r²SCAN predicts that an In atom (bonded to 6 O at 2.04 to 2.29 Å) in amorphous In-Ga mixed oxide with a molar In-to-Ga ratio of 3:1 (defect-free quenched configuration #1) (remark: such values missed their lab check, which had only other elements; a learned potential made the glass) has a C_Q (e²qQ/h) of ¹¹⁵In of -209 MHz and an asymmetry parameter η of the electric field gradient tensor of 0.34.

transition-state theory on rev-vdW-DF2//r2SCAN+rVV10 gives the etch step (*O)2SiF2 + H2S(g) → (*O)SiF2(SH) + *OH (H2S breaking the Si-O back bond; once the site has reacted with 1 HF) on amorphous SiO2 with a surface OH density of 4.1 nm⁻² (Si site with initial bond lengths Si-F 1.57, 1.58 Å and Si-O 1.60, 1.61 Å, breaking the 1.61 Å bond, 1.45 nm² cell) (remark: r2SCAN+rVV10 missed its lab check on barriers; one patch of a glass that a learned potential made; one site of one small amorphous model; the surface is metastable, as it has a lower form) a log10 reaction rate (s⁻¹ per free site, from gas, 1 Torr, 25 °C) of -18.4, a log10 reaction rate (s⁻¹ per free site, from gas, 1 Torr, 250 °C) of -9.8, a log10 reaction rate (s⁻¹ per free site, from gas, 1 Torr, 600 °C) of -5.0, a log10(k/s⁻¹) for barrier crossing from the adsorbed state at 25 °C of -14.3, a log10(k/s⁻¹) for barrier crossing from the adsorbed state at 250 °C of -3.3 and a log10(k/s⁻¹) for barrier crossing from the adsorbed state at 600 °C of 2.5.

ωB97M-V//ωB97X-D3(BJ) gives gaseous BCl(O2CH) (name: chloro(formato)boron) (remark: not checked against measurements) an EA_adiab of 1.29 eV.

harmonic transition-state theory on r2SCAN+rVV10//rev-vdW-DF2 gives the reaction CH3C(CH3)CHC(CH3)CH3* → Hdmpd* + H* on Ru(10-15) (Hdmpd: 2,4-dimethyl-1,3-pentadiene) (remark: the same calculation in rev-vdW-DF2 missed its lab check on barriers) a log₁₀ of the forward rate constant kf (s⁻¹) at 200 °C of 12.9, a log₁₀ of the forward rate constant kf (s⁻¹) at 300 °C of 12.8, a log₁₀ of the forward rate constant kf (s⁻¹) at 400 °C of 12.8 and a log10 of the reverse rate constant in s⁻¹ at 300 °C, per site at unit coverages of 5.3.

B2GP-PLYP-D3(BJ)//ωB97X-D3(BJ) predicts that the gas-phase dissociation InFI → InI + F (remark: not checked against measurements) has a dissociation energy at 0 K of 2.78 eV.

RPBE predicts that the Σ87 (11 -7 2)[11-2] symmetric tilt grain boundary in bcc Ta (remark: the same calculation in r2SCAN missed its lab check; may depend on the cell's size) has an excess energy of the grain boundary per unit area of 1.417 J/m^2.

rev-vdW-DF2 gives a single C-for-Ta substitution 3.3 Å under the terminating Si plane of TaSi2(10-12) (optimized geometry has C off its nominal site) (remark: a host atom moved far off its site) a height of the carbon atom over the uppermost atoms of the pristine surface of -3.31 angstrom, an off-center displacement of C of 1.25 angstrom, a nearest-neighbor C–Si distance of 1.90 angstrom, an atoms-in-molecules (AIM) charge of carbon of -2.18 e and a maximum atomic displacement d_max in the host of 1.34 angstrom.

HSE06 on r2SCAN geometries gives an O atom (neighbours Ga at 1.77 Å (which has 4 O), Ga at 1.85 Å (4 O), Zn at 2.01 Å (4 O); 3.07 Å from the defect) at an O vacancy holding one H (charge +1; as H on metal; the missing O was bonded to 2 Ga and 1 Zn; nearest metals Ga at 1.8 Å, Zn at 1.8 Å, Ga at 2.9 Å, Zn at 3.8 Å and Ga at 3.9 Å) in amorphous InGaZnO4 (a-InGaZnO4) (remark: such values missed their lab check; a learned potential made the glass) a ¹⁷O C_Q of 5.20 MHz and an asymmetry parameter η of the electric field gradient tensor of 0.39.

PBE0-D3(BJ) gives gaseous CoCp(CO)(NMe3) (remark: a ground state's spin is unsure) a singlet energy relative to the triplet of 17.3 kJ/mol.

HSE06 + Boltzmann transport with a constant relaxation time gives CsCl-type CaHg (space group Pm-3m, No. 221) (relaxed using the r2SCAN functional) (remark: the same calculation in r2SCAN missed its lab check on Hall coefficients for a constant mean free path; the mean Hall coefficient's sign depends on the scattering that is assumed) an initial slope dρ_H/dB of the ordinary Hall resistivity at 295 K (negative if electron-like) of -0.159 ×10⁻¹⁰ m³/C.

LC-ωPBE-D3(BJ)/SMD//B3LYP-D4 predicts that Ta–O bond cleavage in TaO(OH)2-OTaO(OH)2 (a cluster model of Ta2O5) by H2O2 in aqueous solution with the reagent's O–O bond left intact (3 additional explicit H₂O, etchant at 1 mol L⁻¹, path starting with binding of the new group at the metal center) (remark: this method missed its lab check; in ωB97M-V/SMD it lies below a neighboring minimum, so is no barrier from that side; includes the metal's uptake of water; the metal may hold too few waters; forms with a further bridge, which can be much lower, were left out) has a Gibbs free energy change from the isolated reactants to the second transition state (hydrogen transfer) at 25 °C of -60.4 kJ/mol.

HSE06 on r2SCAN+rVV10 geometries gives scandium-doped Hf0.5Zr0.5O2 in the polar Pca2_1 phase, Sc on 6.25% of cation sites with compensating V_O on 1.56% of O sites ((001) film, equibiaxial strain +3%, one SQS realization, cell contents Hf15Zr15Sc2O63) (remark: not checked against measurements) a computed E_gap (counting any defect levels) of 5.0 eV.

r²SCAN predicts that polar orthorhombic (Pca21) Hf0.5Zr0.5O2 with Ce on 12.5% of the cation sites (stress-free, one quasi-random Hf14Zr14Ce4O64 cell, single domain, axis 1 the long one and 3 along the polarization as counted from fluorite) (remark: not checked against measurements) has an e33 of -1.47 C/m², an e31 of -1.75 C/m², an e32 of -1.56 C/m², an e15 of -0.23 C/m² and an e24 of 0.66 C/m².

r2SCAN+rVV10 gives N2O adsorbed on amorphous Al2O3 with 7.2 F per nm² (non-dissociative adsorption, θ = 0.90 nm⁻²) (remark: one small patch, and a learned potential made the glass; the surface is metastable, as it has a lower form) a d_min(O_ads-Al_surf) of 2.11 angstrom, a largest change in N–O bond distance upon adsorption of 0.025 angstrom and a largest N-N bond length change upon adsorption of -0.011 angstrom.

harmonic transition-state theory on r2SCAN+rVV10//rev-vdW-DF2 predicts that the bond-breaking step MoCl2* → MoCl* + Cl* on nitrogen-precovered molybdenum (110), 7.1 N nm⁻² (slab cell with a surface area of 1.12 nm²) (remark: the same calculation in rev-vdW-DF2 missed its lab check on clean surfaces' barriers; the layer rearranges into a higher form than its reference, and a lower one may exist; the saddle has no imaginary mode on a rigid slab) has a log₁₀ of the forward rate constant kf (s⁻¹) at 200 °C of 12.4, a log₁₀ of the forward rate constant kf (s⁻¹) at 300 °C of 12.4, a log₁₀ of the forward rate constant kf (s⁻¹) at 400 °C of 12.4 and a log10 of the reverse rate constant in s⁻¹ at 300 °C, per site at unit coverages of 10.6.

ωB97X-D3(BJ) predicts that the gas-phase abstraction TS connecting the reactants ZrF4 + CH3 to the products ZrF3 + CH3F (doublet pathway) has an imaginary frequency magnitude of 1121 cm^-1, a d(Zr–C) of the additional bond between the reactants of 3.42 angstrom, a Mayer bond order of the extra zirconium–carbon bond connecting the two reactant fragments of 0.34, a Hirshfeld fragment charge (first reactant) of -0.21 e and a sum of atomic spin populations over the first reactant of 0.66.